DFT results

| compound | case | functional | remark | result |
|---|---|---|---|---|
| parallel WSi2N4 bilayer with the top layer sliding from AbBcBbA BcCaCcB to AbBcBbA CaAbAaC stacking | P = 1 GPa along the layer normal, ABC notation starting at the bottom, uppercase for anion sites | rev-vdW-DF2 | not checked against measurements | lattice constant (fixed at the lone layer's) 2.909 Å; change in the electrostatic potential step (vacuum above minus below) -345.8 mV; switchable 2D polarization (half the magnitude of the change in the vertical dipole per area) 1.531 pC/m; peak interlayer shear stress 622 MPa; 2D elastic constant C11 of one layer 558.6 N/m; 2D elastic constant C12 of one layer 156.1 N/m |
| bilayer of GaSe-type GaInTe2 (Te-Ga-In-Te from the bottom) on GaSe-type GaInTe2 (Te-In-Ga-Te from the bottom) sliding from AbbA BaaB to AbbA CbbC stacking | sites labeled bottom to top, uppercase for anions and lowercase for cations | LDA | not checked against measurements | lattice constant (fixed at the lone layer's) 4.118 Å; sliding barrier (out of AbbA CbbC stacking) 37.34 meV per unit cell; sliding barrier per area (out of AbbA CbbC stacking) 2.542 meV/Å²; sliding barrier (out of AbbA BaaB stacking) 20.82 meV per unit cell; peak interlayer shear stress (out of AbbA CbbC stacking) 558 MPa |
| a bilayer of GaSe-type Ga2SeTe (Te-Ga-Ga-Se from the bottom) on SnSe2 sliding from AbC AccA to AbC BaaB stacking | sites lettered from the bottom, anions in capitals, strained to a common lattice | rev-vdW-DF2 | not checked against measurements | lattice constant 3.892 Å |
| bilayer of GaSe-type Ga2SSe (Se-Ga-Ga-S from the bottom) on HfS2 sliding from AbC AbbA to AbC BccB stacking | stacking listed bottom to top, anions in uppercase, layers strained to a common in-plane lattice constant | optB86b-vdW | not checked against measurements | lattice constant 3.648 Å; change in the electrostatic potential step (vacuum above minus below) -21.0 mV; switchable 2D polarization (half the magnitude of the change in the vertical dipole per area) 0.093 pC/m |
| parallel MgCl2-on-ZrS2 bilayer undergoing a sliding-induced stacking transition from AbC AbC to AbC BcA | stacking listed bottom to top, anions in uppercase, layers strained to a common in-plane lattice constant | optB86b-vdW | not checked against measurements | lattice constant 3.644 Å; change in the electrostatic potential step (vacuum above minus below) -39.6 mV; switchable 2D polarization (half the magnitude of the change in the vertical dipole per area) 0.175 pC/m; peak interlayer shear stress (out of AbC AbC stacking) 300 MPa |
| 6-layer WSe2 multilayer with the stacking sequence AbA CaC AbA CaC AbA BcB | sites labeled bottom to top, uppercase for anions and lowercase for cations | LDA | not checked against measurements | lattice constant (fixed at the lone layer's) 3.252 Å; electrostatic potential step (vacuum above minus below) -65.9 mV; out-of-plane 2D polarization (positive upward) -0.583 pC/m |
| bilayer of MoSiGeN4 (N-Si-N-Mo-N-Ge-N from the bottom) on MoSi2N4 sliding from AbBcBbA BcCaCcB to AbBcBbA CaAbAaC stacking | stacking listed bottom to top, anions in uppercase, layers strained to a common in-plane lattice constant | rev-vdW-DF2 | not checked against measurements | lattice constant 2.928 Å; change in the electrostatic potential step (vacuum above minus below) -300.2 mV; switchable 2D polarization (half the magnitude of the change in the vertical dipole per area) 1.329 pC/m; peak interlayer shear stress (out of AbBcBbA BcCaCcB stacking) 485 MPa |
| parallel MgBr2-on-ZrSe2 bilayer undergoing a sliding-induced stacking transition from AbC AbC to AbC BcA | stacking listed bottom to top, anions in uppercase, layers strained to a common in-plane lattice constant | rev-vdW-DF2 | not checked against measurements | lattice constant 3.792 Å; change in the electrostatic potential step (vacuum above minus below) -59.5 mV; switchable 2D polarization (half the magnitude of the change in the vertical dipole per area) 0.264 pC/m |
| α-In2Se3-type monolayer Ga2S2Se (S-Ga-Se-Ga-S, bottom to top) | polar start, lower cation fourfold and upper cation sixfold coordinated, relaxed | LDA | not checked against measurements | lattice constant 3.603 Å; thickness between its outer atomic planes 6.07 Å; height of the middle anion above the metals' mean 0.350 Å; out-of-plane 2D polarization (positive upward) -11.93 pC/m; electrostatic potential step (vacuum above minus below) -1.347 V |
| 5-layer stack of InSe in AbbA BccB AbbA CaaC AbbA stacking | sites labeled bottom to top, uppercase for anions and lowercase for cations | LDA | not checked against measurements | lattice constant (fixed at the lone layer's) 3.951 Å; electrostatic potential step (vacuum above minus below) -2.8 mV; out-of-plane 2D polarization (positive upward) -0.025 pC/m |
| bilayer of WSiGeN4 (N-Si-N-W-N-Ge-N from the bottom) on WSi2N4 sliding from AbBcBbA BcCaCcB to AbBcBbA CaAbAaC stacking | stacking listed bottom to top, anions in uppercase, layers strained to a common in-plane lattice constant | r²SCAN+rVV10 | not checked against measurements | lattice constant 2.919 Å; biaxial strain of the WSi2N4 layer 0.82 %; biaxial strain of the WSiGeN4 (N-Si-N-W-N-Ge-N from the bottom) layer -0.88 %; magnitude of the electrostatic potential step across a lone WSiGeN4 layer on this lattice 0.553 V; change in the electrostatic potential step (vacuum above minus below) -287.7 mV; switchable 2D polarization (half the magnitude of the change in the vertical dipole per area) 1.274 pC/m |
| bilayer of WSiGeN4 (N-Si-N-W-N-Ge-N from the bottom) on WSiGeN4 (N-Ge-N-W-N-Si-N from the bottom) sliding from AbBcBbA BcCaCcB to AbBcBbA CaAbAaC stacking | sites labeled bottom to top, uppercase for anions and lowercase for cations | r²SCAN+rVV10 | not checked against measurements | lattice constant (fixed at the lone layer's) 2.945 Å; magnitude of the electrostatic potential step across a lone WSiGeN4 layer on this lattice 0.501 V; change in the electrostatic potential step (vacuum above minus below) -315.2 mV; switchable 2D polarization (half the magnitude of the change in the vertical dipole per area) 1.395 pC/m; interlayer binding energy 27.40 meV/Å²; sliding barrier 14.50 meV per unit cell |
| a 4-layer stack of GaS in AbbA CaaC AccA CbbC stacking | sites lettered from the bottom, anions in capitals | r²SCAN+rVV10 | - | lattice constant (fixed at the lone layer's) 3.576 Å |
| CuInP2S6-type monolayer of CuInP2Se6 | under +2% biaxial strain, relaxed from a polar initial structure, polarization up | PBEsol | not checked against measurements | lattice constant 6.494 Å; thickness between its outer atomic planes 3.46 Å; out-of-plane 2D polarization (positive upward) 2.81 pC/m; electrostatic potential step (vacuum above minus below) 0.318 V; mean in-plane 2D stress (positive if tensile) 1.43 N/m |
| an α-In2Se3-type monolayer of GaInSe3 (Se-Ga-Se-In-Se from the bottom) | relaxed from a polar start, fourfold metal below and sixfold above | r²SCAN | not checked against measurements | lattice constant 3.938 Å; thickness between its outer atomic planes 6.46 Å; height of the middle anion above the metals' mean 0.301 Å; out-of-plane 2D polarization (positive upward) -12.18 pC/m; electrostatic potential step (vacuum above minus below) -1.375 V |
| GaInS2Se monolayer of the α-In2Se3 structure type, stacked S-Ga-Se-In-S upward from the bottom | polar start, lower cation fourfold and upper cation sixfold coordinated, relaxed | LDA | not checked against measurements | lattice constant 3.751 Å; thickness between its outer atomic planes 6.25 Å; height of the middle anion above the metals' mean 0.286 Å; out-of-plane 2D polarization (positive upward) -12.71 pC/m; electrostatic potential step (vacuum above minus below) -1.435 V |
| HfSSe (Se-Hf-S from the bottom) on HfS2 bilayer as its top layer slides from the AbC AcB into the AbC BaC stacking | stacking listed bottom to top, anions in uppercase, layers strained to a common in-plane lattice constant | optB86b-vdW | not checked against measurements | lattice constant 3.640 Å; change in the electrostatic potential step (vacuum above minus below) -124.0 mV; switchable 2D polarization (half the magnitude of the change in the vertical dipole per area) 0.549 pC/m |